Simulation summary

Task: estimate the transition-state theory on r2SCAN+rVV10 result for the reaction [C4H9O3P]H* + HfCl4 → [C4H9O3P]HfCl3* + HCl at a full inhibitor layer of butylphosphonic acid (bound by BuPO3H2 + OH* → PC4H10O3* + H2O; 3.4 per nm²), less one molecule per cell, on a-SiO2 with a surface OH coverage of 4.1 per nm² (A = 1.45 nm², P = 10 Pa) (remark: not checked against measurements; from a constrained structure, not a true saddle; one patch of a glass that a learned potential made; the constraint may raise the top; the products lie above the transition state; the separated products may be too high; the slab has a lower form; with estimated vibrations).
Answer: log10 of the net rate per site in s⁻¹, ignoring competing reactions (150 °C) 2.0, log10 of the net rate per site in s⁻¹, ignoring competing reactions (250 °C) 4.0 and log10 of the net rate per site in s⁻¹, ignoring competing reactions (350 °C) 4.1

Q: What does transition-state theory on optB88-vdW//r2SCAN+rVV10 give for the reaction [C2H2N3]* + Hf(NMe2)4 → NMe2* + [C2H2N3]Hf(NMe2)3* (Hf(NMe2)4 = tetrakis(dimethylamido)hafnium) at a full inhibitor layer of 1,2,4-triazole (bound by triazole + OH* → C2H2N3* + H2O; 4.2 per nm²), less one molecule per cell, on a-HfO2 with a surface OH coverage of 6.7 per nm² (A = 1.19 nm², P = 10 Pa) (remark: not checked against measurements; from a constrained structure, not a true saddle; one patch of a glass that a learned potential made; the product can fall back, so it assumes a further step that takes 1 s; with estimated vibrations)?
A: The log10 of the net rate per site in s⁻¹, ignoring competing reactions (150 °C) is -8.3, the log10 of the net rate per site in s⁻¹, ignoring competing reactions (250 °C) is -10.6 and the log10 of the net rate per site in s⁻¹, ignoring competing reactions (350 °C) is -12.2.

Q: What does transition-state theory on ωB97M-V//r2SCAN+rVV10 give for the reaction Mo(CO)6 → Mo(CO)5* + CO at a full inhibitor layer of ethanethiol (bound by EtSH + OH* → C2H5S* + H2O; 4.5 per nm²), less one molecule per cell, on a-Al2O3 with a surface OH coverage of 7.2 per nm² (A = 1.11 nm², P = 10 Pa) (remark: not checked against measurements; one patch of a glass that a learned potential made; the slab has a lower form; with estimated vibrations)?
A: The log10 of the net rate per site in s⁻¹, ignoring competing reactions (150 °C) is -7.8, the log10 of the net rate per site in s⁻¹, ignoring competing reactions (250 °C) is -6.5 and the log10 of the net rate per site in s⁻¹, ignoring competing reactions (350 °C) is -5.6.

Q: What does transition-state theory on optB88-vdW//r2SCAN+rVV10 give for the reaction N-H* + MoO2Cl2 → N-MoO2Cl* + HCl at a full inhibitor layer of dichlorodimethylsilane (bound by SiMe2Cl2 + H* → SiC2H6Cl* + HCl; 2.6 per nm²) on a-Si3N4 with 4.3 NH2/nm² and 4.3 NH/nm² (A = 1.16 nm², P = 10 Pa) (remark: not checked against measurements; its edge-sharing tetrahedra may be unusually reactive; one patch of a glass that a learned potential made; the slab has a lower form; with estimated vibrations)?
A: The log10 of the net rate per site in s⁻¹, ignoring competing reactions (250 °C) is -6.2, the log10 of the net rate per site in s⁻¹, ignoring competing reactions (400 °C) is -5.2 and the log10 of the net rate per site in s⁻¹, ignoring competing reactions (550 °C) is -4.5.